When SrBaTe2 (P4/mmm, no. 123) (P = 3 GPa) is calculated with GGA-PBEsol, the volume is 36.3 A^3/atom.

When MoLuN3 (Ama2, no. 40) is calculated with GGA-PBEsol, the volume is 13.8 A^3/atom.

We ran GGA-PBEsol on Y4SeO3F4 (I4mm) and found that its volume is 13.2 A^3/atom.

When ZrS2 (Pbca, no. 61) is calculated with PET-OMat-S (machine-learned potential), the volume is 20.2 A^3/atom.